Relaxed structures from a DFT study of interstitial Li at the Si core of the 90° Shockley partial in SiC (F-43m)

They can include metastable forms and reference structures, such as a clean host or a free molecule. Learned potentials proposed many of the starting structures, and made any amorphous part.

The defect in the dipole's cell (C288LiSi288, net moment 1 μB), relaxed in r2SCAN:
577
Lattice="15.0888 -15.1411 0.0158 16.9147 15.1411 -0.0209 0 0 12.3218" pbc="T T T"
Si 17.452 -12.281 0.012
C 12.053 -10.416 0.011
C 17.393 -10.397 0.009
Si 13.834 -9.777 0.01
C 8.443 -7.883 0.016
C 13.822 -7.884 0.007
Si 15.606 -7.252 0.006
C 15.644 -5.364 0.005
C 20.925 -5.379 0.006
Si 22.697 -4.784 0.022
Si 6.601 -4.707 0.008
Si 17.43 -4.731 0.003
C 22.751 -2.9 0.024
C 27.843 -2.917 0.007
C 6.518 -2.807 0.005
C 17.538 -2.844 0
Si 14.043 -2.198 0
C 2.609 -0.31 0.033
C 14.301 -0.314 0.002
Si 0.801 0.323 0.005
Si 6.027 0.384 0.005
C 16.284 2.213 -0.003
C 27.266 2.157 0.006
Si 18.085 2.843 -0.006
Si 29.04 2.83 -0.006
Si 12.843 2.905 -0.003
C 18.157 4.735 0
C 23.549 4.683 0.028
C 12.873 4.769 0.004
Si 25.351 5.329 0.005
Si 14.637 5.379 0.002
Si 19.952 5.353 0.004
C 9.339 7.244 -0.004
C 14.637 7.256 0.005
C 19.967 7.253 0.002
Si 11.105 7.853 0.019
Si 16.401 7.886 -0.001
Si 21.756 7.882 0.006
C 11.08 9.715 0.047
C 16.36 9.774 -0.004
C 21.729 9.788 -0.004
Si 12.825 10.355 0.005
Si 18.122 10.405 -0.009
C 18.019 12.296 -0.017
Si 14.466 12.907 -0.018
Si 10.972 0.508 0.117
Si 23.542 2.756 0.065
Si 24.52 -2.323 0.171
C 25.055 -0.5 0.606
Si 8.91 0.574 1.111
C 26.589 -0.494 1.317
C 9.428 -2.75 1.447
C 13.05 -12.936 1.548
C 14.736 -10.406 1.55
C 20.028 -10.361 1.531
Si 16.502 -9.768 1.548
C 11.13 -7.889 1.547
C 16.489 -7.884 1.546
C 21.774 -7.879 1.538
Si 12.929 -7.255 1.549
Si 23.545 -7.29 1.55
Si 18.258 -7.246 1.544
C 12.967 -5.354 1.547
C 18.29 -5.367 1.543
C 7.552 -5.3 1.544
Si 9.375 -4.681 1.507
Si 14.773 -4.729 1.545
Si 20.064 -4.75 1.546
C 20.149 -2.868 1.539
C 14.882 -2.837 1.547
Si 11.363 -2.155 1.521
Si 16.699 -2.202 1.54
C 22.172 -0.381 1.49
C 16.941 -0.316 1.526
Si 18.764 0.313 1.497
Si 30.168 0.312 1.512
C 3.257 2.229 1.535
C 13.656 2.221 1.54
C 18.964 2.201 1.528
C 8.464 2.341 1.462
Si 20.796 2.805 1.533
Si 4.973 2.917 1.517
Si 15.435 2.851 1.54
Si 10.222 2.967 1.523
C 15.499 4.738 1.542
C 20.848 4.711 1.543
C 26.243 4.665 1.539
C 10.226 4.806 1.537
Si 6.695 5.408 1.507
Si 11.998 5.387 1.544
Si 17.278 5.366 1.541
C 17.29 7.258 1.541
C 22.668 7.252 1.549
Si 13.75 7.874 1.547
Si 19.068 7.884 1.54
C 13.713 9.75 1.549
C 19.032 9.78 1.536
Si 15.46 10.394 1.536
Si 20.807 10.409 1.534
C 15.366 12.28 1.524
Si 17.101 12.93 1.524
C 16.883 14.821 1.52
Si 14.809 -12.294 1.551
Si 11.129 -9.806 1.552
Si 7.545 -7.238 1.558
C 23.54 -5.444 1.559
Si 25.29 -4.837 1.625
C 3.779 -2.833 1.553
Si 21.922 -2.27 1.554
Si 26.962 -2.33 1.555
Si 5.527 -2.211 1.55
C 5.321 -0.266 1.619
C 11.769 -0.299 1.587
Si 3.46 0.346 1.565
Si 13.519 0.33 1.56
Si 26.266 2.727 1.553
Si 22.654 5.326 1.568
C 11.991 7.247 1.556
C 25.261 -2.995 1.715
C 24.383 2.108 1.657
Li 7.268 -0.787 1.909
Si 23.918 0.233 1.869
C 9.091 -0.284 2.871
C 29.276 -0.337 3.012
Si 21.339 0.27 3.019
Si 27.398 0.264 2.964
Si 7.584 2.957 3.013
C 7.58 4.805 3.041
C 15.712 -12.926 3.091
Si 17.458 -12.282 3.095
C 12.049 -10.423 3.089
C 17.393 -10.401 3.088
Si 13.831 -9.781 3.089
Si 19.145 -9.753 3.083
C 8.442 -7.885 3.096
C 13.822 -7.888 3.087
C 19.129 -7.885 3.083
Si 15.606 -7.254 3.086
Si 20.893 -7.269 3.081
Si 10.239 -7.237 3.085
C 15.644 -5.366 3.084
C 20.902 -5.415 3.085
C 10.26 -5.308 3.073
Si 22.667 -4.843 3.092
Si 12.086 -4.708 3.087
Si 17.43 -4.731 3.083
Si 6.657 -4.644 3.088
C 22.674 -3.018 3.089
C 27.846 -2.904 3.103
C 12.171 -2.807 3.097
C 17.536 -2.847 3.08
C 6.643 -2.655 3.075
Si 2.848 -2.199 3.098
Si 8.698 -2.163 3.058
Si 14.036 -2.191 3.091
Si 19.324 -2.221 3.077
C 2.618 -0.307 3.092
C 14.305 -0.31 3.112
C 19.548 -0.333 3.056
Si 0.813 0.325 3.073
Si 16.112 0.323 3.086
Si 10.881 0.35 3.087
C 11.02 2.239 3.057
C 16.291 2.213 3.078
C 21.66 2.158 3.096
C 27.241 2.163 3.065
C 5.817 2.373 3.073
Si 18.091 2.841 3.073
Si 29.029 2.819 3.061
Si 12.801 2.855 3.075
C 12.85 4.736 3.083
C 18.162 4.736 3.078
C 23.547 4.682 3.129
Si 25.351 5.325 3.087
Si 9.345 5.404 3.074
Si 14.624 5.363 3.082
Si 19.959 5.357 3.083
C 14.629 7.245 3.085
C 9.338 7.254 3.082
C 19.978 7.265 3.08
Si 11.108 7.848 3.102
Si 16.396 7.88 3.081
Si 21.772 7.9 3.085
C 11.089 9.7 3.129
C 16.357 9.769 3.077
C 21.763 9.831 3.074
Si 12.825 10.358 3.095
Si 18.119 10.402 3.075
C 18.016 12.294 3.067
Si 14.461 12.916 3.057
Si 23.531 2.757 3.186
Si 24.354 -2.347 3.268
Si 5.944 0.546 3.263
C 23.845 -0.514 3.731
Si 8.107 0.506 4.247
C 22.305 -0.501 4.404
C 26.732 -0.381 4.549
C 8.435 2.314 4.543
C 13.036 -12.939 4.623
Si 14.803 -12.299 4.63
C 14.732 -10.41 4.63
C 20.027 -10.355 4.634
Si 11.148 -9.783 4.631
Si 16.5 -9.771 4.629
C 11.14 -7.876 4.625
C 16.486 -7.887 4.627
C 21.777 -7.878 4.621
Si 18.255 -7.25 4.624
Si 23.546 -7.281 4.638
Si 7.544 -7.236 4.637
Si 12.935 -7.25 4.625
C 12.972 -5.354 4.623
C 18.285 -5.374 4.624
C 23.542 -5.428 4.645
C 7.551 -5.298 4.631
Si 20.058 -4.763 4.623
Si 9.373 -4.683 4.63
Si 14.777 -4.729 4.625
C 20.134 -2.891 4.621
C 3.805 -2.829 4.622
C 9.429 -2.751 4.65
C 14.889 -2.842 4.625
Si 21.904 -2.327 4.612
Si 26.956 -2.273 4.633
Si 16.701 -2.202 4.621
Si 5.571 -2.142 4.632
C 16.943 -0.318 4.621
Si 13.447 0.341 4.645
Si 18.744 0.316 4.603
Si 30.147 0.309 4.572
C 3.25 2.232 4.625
C 13.641 2.222 4.62
C 18.952 2.207 4.617
Si 15.43 2.847 4.617
Si 20.776 2.82 4.621
Si 26.336 2.806 4.638
Si 4.97 2.927 4.632
Si 10.198 2.899 4.596
C 15.496 4.736 4.621
C 20.842 4.722 4.627
C 26.278 4.71 4.622
C 10.215 4.764 4.607
Si 22.647 5.339 4.649
Si 6.698 5.406 4.595
Si 11.987 5.369 4.626
Si 17.278 5.364 4.619
C 11.986 7.234 4.638
C 17.291 7.256 4.62
C 22.665 7.26 4.63
Si 13.748 7.865 4.627
Si 19.07 7.885 4.62
C 13.714 9.74 4.628
C 19.037 9.781 4.613
Si 15.459 10.394 4.616
Si 20.814 10.42 4.614
C 15.365 12.285 4.603
Si 17.102 12.931 4.605
C 16.885 14.824 4.587
Si 25.299 -4.826 4.684
C 25.276 -2.975 4.74
Si 11.322 -2.156 4.66
C 5.145 -0.278 4.706
C 11.575 -0.27 4.691
Si 3.399 0.34 4.659
C 24.556 2.141 4.742
Si 24.986 0.259 4.954
C 7.823 -0.285 5.955
Si 21.513 0.26 6.049
Si 8.322 -2.14 6.105
C 19.637 -0.337 6.102
C 29.358 -0.34 6.128
Si 27.563 0.263 6.082
C 21.691 2.159 6.138
C 5.872 2.26 6.148
Si 7.588 2.935 6.103
C 7.579 4.789 6.127
Si 9.346 5.388 6.147
C 18.028 12.298 6.146
Si 14.466 12.907 6.144
C 15.706 -12.926 6.173
Si 17.452 -12.28 6.177
C 12.053 -10.416 6.172
C 17.392 -10.396 6.17
Si 13.834 -9.778 6.172
Si 19.144 -9.736 6.167
C 8.443 -7.881 6.177
C 13.822 -7.884 6.168
C 19.135 -7.866 6.165
Si 15.606 -7.252 6.168
Si 20.904 -7.251 6.163
Si 10.242 -7.246 6.167
C 15.644 -5.364 6.167
C 20.925 -5.38 6.167
C 10.275 -5.334 6.156
Si 22.697 -4.784 6.183
Si 6.6 -4.698 6.172
Si 12.096 -4.718 6.165
Si 17.43 -4.731 6.164
C 22.751 -2.9 6.185
C 27.842 -2.918 6.169
C 6.525 -2.802 6.164
C 12.204 -2.827 6.166
C 17.539 -2.844 6.162
Si 2.869 -2.196 6.175
Si 14.042 -2.198 6.165
Si 19.336 -2.218 6.153
C 2.606 -0.308 6.201
C 14.297 -0.314 6.163
Si 0.801 0.323 6.17
Si 16.099 0.325 6.151
Si 6.049 0.367 6.191
C 16.282 2.213 6.158
C 27.266 2.157 6.167
C 11.072 2.342 6.152
Si 18.084 2.843 6.155
Si 23.542 2.756 6.226
Si 29.04 2.83 6.156
Si 12.829 2.897 6.16
C 18.156 4.735 6.161
C 23.55 4.683 6.19
C 12.868 4.763 6.165
Si 25.35 5.33 6.166
Si 14.633 5.376 6.163
Si 19.952 5.354 6.166
C 9.339 7.241 6.157
C 14.636 7.254 6.166
C 19.968 7.255 6.163
Si 11.104 7.851 6.18
Si 16.401 7.886 6.161
Si 21.756 7.886 6.168
C 11.08 9.713 6.208
C 16.362 9.774 6.157
C 21.731 9.792 6.156
Si 12.825 10.354 6.167
Si 18.126 10.407 6.154
Si 24.52 -2.323 6.332
Si 10.918 0.495 6.299
C 25.055 -0.5 6.767
Si 8.818 0.503 7.327
C 26.589 -0.494 7.478
C 9.41 -2.735 7.613
C 8.449 2.316 7.626
C 13.05 -12.936 7.709
Si 14.81 -12.294 7.713
C 14.736 -10.406 7.711
C 20.03 -10.366 7.693
Si 11.13 -9.805 7.713
Si 16.502 -9.768 7.71
C 11.13 -7.89 7.709
C 16.489 -7.884 7.707
C 21.775 -7.882 7.699
Si 12.929 -7.255 7.71
Si 23.545 -7.292 7.711
Si 7.544 -7.233 7.719
Si 18.258 -7.246 7.706
C 12.967 -5.355 7.71
C 18.29 -5.367 7.705
C 23.54 -5.446 7.72
C 7.55 -5.297 7.707
Si 9.369 -4.666 7.672
Si 14.774 -4.729 7.707
Si 20.064 -4.75 7.707
C 20.149 -2.868 7.7
C 3.824 -2.812 7.716
C 14.883 -2.838 7.709
Si 21.922 -2.27 7.714
Si 26.962 -2.33 7.716
Si 11.345 -2.152 7.688
Si 16.699 -2.202 7.701
Si 5.608 -2.146 7.73
C 22.172 -0.381 7.65
C 11.761 -0.299 7.749
C 16.941 -0.317 7.686
Si 3.476 0.346 7.729
Si 13.509 0.329 7.719
Si 18.764 0.313 7.658
Si 30.168 0.312 7.674
C 3.259 2.23 7.697
C 13.651 2.22 7.7
C 18.964 2.202 7.689
Si 26.266 2.727 7.714
Si 15.431 2.85 7.7
Si 20.796 2.805 7.694
Si 4.98 2.908 7.682
Si 10.204 2.947 7.684
C 15.498 4.738 7.703
C 20.849 4.711 7.703
C 26.243 4.666 7.7
C 10.221 4.794 7.698
Si 22.654 5.328 7.728
Si 6.697 5.403 7.669
Si 11.992 5.38 7.705
Si 17.278 5.368 7.701
C 11.989 7.242 7.717
C 17.292 7.26 7.702
C 22.667 7.253 7.71
Si 13.748 7.872 7.708
Si 19.072 7.89 7.701
C 13.713 9.749 7.709
C 19.041 9.788 7.696
Si 15.461 10.394 7.697
Si 20.82 10.429 7.696
C 15.368 12.28 7.685
Si 17.104 12.93 7.685
C 16.882 14.821 7.683
Si 25.289 -4.838 7.786
C 5.337 -0.257 7.782
C 24.383 2.108 7.817
C 25.261 -2.996 7.876
Si 23.918 0.233 8.03
C 9.093 -0.279 9.062
Si 27.397 0.264 9.125
C 17.393 -10.401 9.249
Si 13.831 -9.782 9.249
Si 19.146 -9.755 9.243
C 13.822 -7.889 9.248
C 19.13 -7.886 9.244
Si 15.606 -7.254 9.247
Si 20.893 -7.27 9.241
Si 10.238 -7.234 9.245
C 15.645 -5.366 9.246
C 20.902 -5.415 9.246
C 10.259 -5.305 9.232
Si 12.084 -4.707 9.248
Si 17.43 -4.731 9.244
C 17.536 -2.847 9.241
Si 2.862 -2.199 9.248
Si 19.325 -2.221 9.238
Si 8.602 -2.108 9.182
C 19.548 -0.333 9.217
C 29.275 -0.337 9.173
Si 0.817 0.324 9.233
Si 10.874 0.35 9.248
Si 16.113 0.323 9.244
Si 21.339 0.27 9.18
C 11.018 2.238 9.22
C 16.291 2.213 9.237
C 27.241 2.163 9.226
C 5.824 2.351 9.233
Si 18.091 2.841 9.233
Si 29.029 2.819 9.222
Si 7.581 2.948 9.176
Si 12.798 2.855 9.235
C 12.849 4.736 9.244
C 18.162 4.736 9.239
C 7.581 4.8 9.204
Si 25.351 5.326 9.247
Si 9.344 5.401 9.233
Si 14.623 5.363 9.242
Si 19.959 5.357 9.243
C 14.63 7.245 9.246
C 9.338 7.252 9.243
C 19.978 7.265 9.241
Si 16.397 7.881 9.241
Si 21.771 7.902 9.245
C 16.359 9.77 9.237
C 21.762 9.829 9.236
Si 18.122 10.405 9.234
C 18.023 12.296 9.225
Si 14.46 12.916 9.217
C 15.713 -12.926 9.252
Si 17.46 -12.283 9.255
C 12.049 -10.424 9.25
C 8.442 -7.884 9.257
Si 22.667 -4.844 9.253
Si 6.652 -4.642 9.253
C 22.674 -3.018 9.25
C 27.845 -2.904 9.263
C 12.168 -2.807 9.256
C 6.645 -2.67 9.253
Si 14.032 -2.191 9.25
C 2.621 -0.307 9.251
C 14.306 -0.31 9.268
C 21.66 2.158 9.257
Si 23.531 2.757 9.346
C 23.547 4.682 9.289
Si 11.107 7.847 9.262
C 11.089 9.699 9.29
Si 12.825 10.357 9.255
Si 24.354 -2.347 9.428
Si 6.012 0.502 9.381
C 23.845 -0.514 9.892
Si 8.104 0.508 10.417
C 22.305 -0.501 10.565
C 26.732 -0.381 10.709
Si 30.147 0.309 10.732
C 8.442 2.316 10.715
C 16.885 14.823 10.746
C 13.036 -12.939 10.784
Si 14.804 -12.299 10.79
C 14.732 -10.41 10.791
C 20.028 -10.361 10.792
Si 11.148 -9.783 10.791
Si 16.5 -9.771 10.789
C 11.14 -7.876 10.784
C 16.487 -7.887 10.788
C 21.776 -7.878 10.781
Si 18.255 -7.25 10.784
Si 23.546 -7.281 10.798
Si 7.544 -7.237 10.797
Si 12.935 -7.25 10.786
C 12.972 -5.355 10.782
C 18.285 -5.374 10.785
C 23.542 -5.428 10.805
C 7.55 -5.303 10.792
Si 20.058 -4.763 10.784
Si 25.299 -4.826 10.845
Si 9.368 -4.674 10.782
Si 14.776 -4.729 10.785
C 20.135 -2.891 10.782
C 3.803 -2.832 10.785
C 14.889 -2.842 10.784
C 9.407 -2.74 10.778
Si 21.904 -2.327 10.772
Si 26.956 -2.273 10.793
Si 11.309 -2.156 10.811
Si 16.701 -2.202 10.781
Si 5.57 -2.149 10.783
C 5.158 -0.284 10.846
C 11.591 -0.27 10.845
C 16.944 -0.318 10.781
Si 3.41 0.337 10.808
Si 13.457 0.342 10.801
Si 18.745 0.316 10.764
C 3.253 2.23 10.786
C 13.645 2.223 10.779
C 18.953 2.207 10.777
Si 15.433 2.848 10.776
Si 20.776 2.82 10.782
Si 26.336 2.806 10.799
Si 4.975 2.917 10.78
Si 10.203 2.904 10.757
C 15.498 4.736 10.781
C 20.842 4.721 10.788
C 26.278 4.71 10.783
C 10.217 4.768 10.769
Si 22.647 5.339 10.809
Si 6.697 5.406 10.753
Si 11.988 5.371 10.786
Si 17.279 5.364 10.779
C 11.987 7.236 10.799
C 17.291 7.256 10.781
C 22.665 7.259 10.791
Si 13.748 7.866 10.787
Si 19.07 7.884 10.78
C 13.714 9.741 10.788
C 19.035 9.78 10.774
Si 15.459 10.395 10.776
Si 20.812 10.418 10.773
C 15.365 12.285 10.762
Si 17.102 12.931 10.761
C 25.276 -2.975 10.901
C 24.556 2.141 10.902
Si 24.986 0.259 11.115
Si 8.338 -2.161 12.243
C 7.829 -0.28 12.167
Si 21.512 0.26 12.21
Si 27.563 0.263 12.243
C 15.706 -12.927 12.333
Si 19.144 -9.736 12.323
C 19.135 -7.867 12.325
Si 20.904 -7.25 12.322
Si 10.242 -7.247 12.324
C 10.275 -5.334 12.31
Si 12.096 -4.719 12.322
C 12.204 -2.827 12.318
Si 2.853 -2.198 12.322
Si 19.336 -2.218 12.314
C 19.637 -0.337 12.263
C 29.358 -0.34 12.288
Si 16.102 0.325 12.312
C 21.691 2.159 12.299
C 5.873 2.265 12.311
C 11.088 2.356 12.311
Si 7.59 2.946 12.26
C 7.578 4.796 12.288
Si 9.347 5.393 12.307
